Formula  Space group  Case  Theory  Remark  Result  experimental value
m-hafnia  -  lithium substituting for hafnium (Li_Hf), spin magnetic moments of 2 and 1 μB in charge states +1 and 0, respectively  r²SCAN  the same atoms are lower as another defect; one charge would lose its carrier to a band; this method missed its lab check  (+/0) CTL above the VBM -0.06 eV; (+/0) CTL below the CBM 4.64 eV  -
an adatom of F on free-standing monolayer GeS (puckered)  -  -  HSE  one charge is never the lowest in HSE06 (negative U); such values missed their lab check  (+/0) CTL above the VBM 1.34 eV; (+/0) CTL below the CBM 1.12 eV; ε(+1/0) vs. vacuum -4.25 eV; (0/-) CTL above the VBM 0.90 eV; (0/-) CTL below the CBM 1.55 eV; ε(0/-1) vs. vacuum -4.69 eV  -
tetragonal germania  -  cobalt substituting for germanium (Co_Ge), lowest formation energy configuration for each q  DD-r²SCAN  not checked against measurements  (-/2-) CTL above the VBM 3.73 eV; pressure coefficient of the (-1/-2) charge transition level with respect to the valence band edge 42 meV/GPa; pressure coefficient of EC − ε(-1/-2) 10 meV/GPa  -
substitutional N on the Se site in freestanding GaSe monolayer  -  -  rev-vdW-DF2  such values missed their lab check  (+/0) CTL above the VBM -0.14 eV; (+/0) CTL below the CBM 2.01 eV; ε(+1/0) vs. vacuum -6.16 eV; (0/-) CTL above the VBM 0.90 eV; (0/-) CTL below the CBM 0.97 eV; ε(0/-1) vs. vacuum -5.12 eV  -
MgAl2O4 spinel  Fd-3m  interstitial H  r²SCAN with HSE06 band edges  a lower state may be missing; the host's gap may be too narrow  (+/-) CTL above the VBM 5.07 eV; (+/-) CTL below the CBM 2.11 eV  -
corundum-type gallium(III) oxide  -  copper substituting for gallium (Cu_Ga)  HSE  less sure for a partly filled d or f shell; the host's gap may be too narrow; this method missed its lab check  (0/-) CTL above the VBM 2.16 eV; (0/-) CTL below the CBM 2.48 eV  -
O interstitial in low-density amorphous InGaZnO4 (5.24 g/cm³)  -  at a site where it rests at charge 0 as a peroxide ion, with O bonded to Ga at 1.91 Å, Ga at 1.95 Å, and O bonded to In at 2.17 Å  HSE  a learned potential made the glass; not checked against measurements, and a related check on crystals missed; one site in one model  (0/2-) CTL above the VBM 1.62 eV  -
a vacancy of W in free-standing monolayer 2H-WS2  -  -  rev-vdW-DF2  such values missed their lab check  (-/2-) CTL above the VBM 2.08 eV; (-/2-) CTL below the CBM -0.22 eV; ε(-1/-2) vs. vacuum -3.85 eV  -
beta-Si3N4  P63/m  Hf on Si's site, in its lowest form at each charge  HSE  not checked against measurements  (0/-) CTL above the VBM 4.73 eV; pressure coefficient of the (0/-1) charge transition level with respect to the valence band edge 9 meV/GPa; pressure coefficient of EC − ε(0/-1) 5 meV/GPa  -
gamma-indium monoselenide  R3m, no. 160  tin substituting for selenium (Sn_Se), substitutional site 3a, coordination number 3 with In ligands, mean bond length at the site 2.65 Å  HSE  a charge may not be stable  (-/2-) CTL above the VBM 1.13 eV; (-/2-) CTL below the CBM 0.03 eV  -
alpha-beryllium oxide  -  ruthenium interstitial (Ru_i)  DD-RSH-CAM  a lower state may be missing; less sure for a partly filled d or f shell; the host's gap may be too wide; this method missed its lab check  (0/-) CTL above the VBM 7.95 eV; (0/-) CTL below the CBM 3.72 eV; (-/2-) CTL above the VBM 8.55 eV; (-/2-) CTL below the CBM 3.12 eV; (2-/4-) CTL above the VBM 9.82 eV; (2-/4-) CTL below the CBM 1.85 eV  -
w-indium nitride  -  arsenic substituting for nitrogen (As_N)  DD-RSH-CAM  an unsure finite-size correction; not converged with the cell's size; a charge may not be stable; this method missed its lab check  (2+/+) CTL above the VBM 0.01 eV; (2+/+) CTL below the CBM 0.67 eV  -
4H-silicon carbide  -  gallium–vacancy complex (Ga_Si–Vac_C), Si on h and C on k, m = 1 μB at charge 0, m = 0 μB at charge -1, q = 0 in a metastable configuration  DD-r²SCAN  -  (0/-) CTL above the VBM 2.67 eV; (0/-) CTL below the CBM 0.83 eV  -
Se substitutional at the S site of freestanding single-layer 1T-PtS2  -  -  dielectric-dependent range-separated hybrid r²SCAN  the defect holds the carrier little better than the perfect sheet does; such values missed their lab check  (0/-) CTL above the VBM 3.11 eV; (0/-) CTL below the CBM 0.05 eV; ε(0/-1) vs. vacuum -4.16 eV  -
zeta-niobium(V) oxide  -  molybdenum substituting for niobium (Mo_Nb)  r²SCAN with HSE06 band edges  less sure for a partly filled d or f shell; a charge may not be stable; the host's gap is unsure  (0/-) CTL above the VBM 3.56 eV; (0/-) CTL below the CBM 0.50 eV; (-/2-) CTL above the VBM 3.60 eV; (-/2-) CTL below the CBM 0.46 eV  -
monolayer penta-PdSe2 (free-standing) containing P_Se  -  -  r²SCAN+rVV10  such values missed their lab check  (+/0) CTL above the VBM -0.07 eV; (+/0) CTL below the CBM 1.68 eV; ε(+1/0) vs. vacuum -5.68 eV; (0/-) CTL above the VBM 1.24 eV; (0/-) CTL below the CBM 0.37 eV; ε(0/-1) vs. vacuum -4.37 eV  -
diamond cubic silicon  Fd-3m, no. 227  substitutional tellurium (Te_Si)  G0W0 from r²SCAN + r²SCAN relaxation energies  not converged with the cell's size; not checked against measurements  (2+/+) CTL above the VBM 0.75 eV  Si (Fd-3m): defect level above the valence band = 0.73 eV (for Te, double donor, Te+/Te2+ (A-center), optical threshold, approximate, photo-ESR)
single Cl adatom on a freestanding 1T-PtSe2 monolayer  -  -  dielectric-dependent range-separated hybrid r²SCAN  such values missed their lab check  (+/0) CTL above the VBM 0.84 eV; (+/0) CTL below the CBM 1.63 eV; ε(+1/0) vs. vacuum -5.60 eV; (0/-) CTL above the VBM 1.41 eV; (0/-) CTL below the CBM 1.06 eV; ε(0/-1) vs. vacuum -5.03 eV  -
Mo-substitutional Zn in freestanding ML 2H-MoSe2  -  -  r²SCAN+rVV10 + spin-orbit coupling  such values missed their lab check  (+/0) CTL above the VBM -0.09 eV; (+/0) CTL below the CBM 1.55 eV; ε(+1/0) vs. vacuum -5.57 eV; (0/-) CTL above the VBM 0.65 eV; (0/-) CTL below the CBM 0.81 eV; ε(0/-1) vs. vacuum -4.83 eV  -
alpha-tin monoxide  P4/nmm, no. 129  potassium substituting for tin (K_Sn)  HSE06 + a hydrogenic model with r²SCAN's band mass  an unsure finite-size correction; this method missed its lab check  (0/-) CTL above the VBM 0.11 eV; (0/-) CTL below the CBM 0.23 eV  -
ordered InAs0.25P0.75  P-43m, no. 215  magnesium interstitial (Mg_i), atomically ordered alloy  DD-RSH-CAM + a hydrogenic model with r²SCAN's band mass  a lower state may be missing; this method missed its lab check  (2+/+) CTL above the VBM 1.15 eV; (2+/+) CTL below the CBM 0.03 eV; (+/0) CTL above the VBM 1.18 eV; (+/0) CTL below the CBM 0.00 eV  -
interstitially incorporated Ga in amorphous Si2N2O  -  lowest-energy site per supercell, averaged over supercells  PBEsol on r²SCAN geometries  not checked against measurements; a learned potential made the glass; the guest binds to a flaw of the glass in some cells; an electronic state is unsure  (+/0) CTL above the VBM 2.03 eV  -
Nb on Hf's site in free-standing monolayer 1T-HfSe2  -  -  dielectric-dependent range-separated hybrid r²SCAN  depends on the cell's size; such values missed their lab check  (-/2-) CTL above the VBM 1.86 eV; (-/2-) CTL below the CBM 0.19 eV; ε(-1/-2) vs. vacuum -4.63 eV  -
an adatom of F on free-standing monolayer phosphorene  -  -  dielectric-dependent range-separated hybrid r²SCAN  such values missed their lab check  (+/0) CTL above the VBM 0.74 eV; (+/0) CTL below the CBM 1.41 eV; ε(+1/0) vs. vacuum -5.02 eV; (0/-) CTL above the VBM 1.53 eV; (0/-) CTL below the CBM 0.62 eV; ε(0/-1) vs. vacuum -4.23 eV  -
A-type lanthana  -  manganese substituting for lanthanum (Mn_La), spin magnetic moments of 2 and 3 μB in charge states +2 and +1, respectively  HISS  one charge is never the lowest (negative U); this method missed its lab check  (2+/+) CTL above the VBM 1.64 eV; (2+/+) CTL below the CBM 4.26 eV  -
tetragonal BTO  P4mm, no. 99  molybdenum interstitial (Mo_i)  G0W0 from r²SCAN + r²SCAN relaxation energies  the perfect host is probably unstable at 0 K; a lower state may be missing; less sure for a partly filled d or f shell; an unsure finite-size correction; the host's gap is unsure; not converged with the cell's size; not checked against measurements  (6+/5+) CTL above the VBM 1.37 eV  -
Al7BN8  Cm  interstitial Cl, an ordered alloy  DD-RSH-CAM  a lower state may be missing; a charge may not be stable; the guest may have taken a host atom's site; this method missed its lab check  (4+/3+) CTL above the VBM 0.23 eV; (4+/3+) CTL below the CBM 5.69 eV  -
C_S point defect in unsupported puckered 2D SnS  -  -  r²SCAN+rVV10  an unsure charge correction; such values missed their lab check  (2+/+) CTL above the VBM -0.10 eV; (2+/+) CTL below the CBM 1.97 eV; ε(+2/+1) vs. vacuum -5.06 eV; (-/2-) CTL above the VBM 1.32 eV; (-/2-) CTL below the CBM 0.55 eV; ε(-1/-2) vs. vacuum -3.63 eV  -
zinc-blende gallium arsenide  -  rhenium substituting for gallium (Re_Ga)  G0W0 from r²SCAN + r²SCAN relaxation energies  spin-orbit coupling matters here, and is left out; less sure for a partly filled d or f shell; not converged with the cell's size; not checked against measurements  (+/0) CTL above the VBM 0.36 eV  -
hexagonal gallium nitride  -  titanium interstitial (Ti_i)  HSE  a lower state may be missing; less sure for a partly filled d or f shell; the host's gap may be too narrow; this method missed its lab check  (4+/3+) CTL above the VBM 0.63 eV; (4+/3+) CTL below the CBM 2.58 eV; (3+/2+) CTL above the VBM 1.89 eV; (3+/2+) CTL below the CBM 1.33 eV; (2+/+) CTL above the VBM 3.17 eV; (2+/+) CTL below the CBM 0.05 eV  -
interstitially incorporated Tl in amorphous SiO2  -  lowest-energy site per supercell, averaged over supercells  PBEsol on r²SCAN geometries  not checked against measurements; a learned potential made the glass  (+/0) CTL above the VBM 4.84 eV  -
wurtzite cadmium sulphide  P63mc, no. 186  ruthenium substituting for cadmium (Ru_Cd)  r²SCAN+rVV10 with HSE06 band edges  less sure for a partly filled d or f shell; a charge may not be stable  (0/-) CTL above the VBM 2.21 eV; (0/-) CTL below the CBM 0.02 eV  -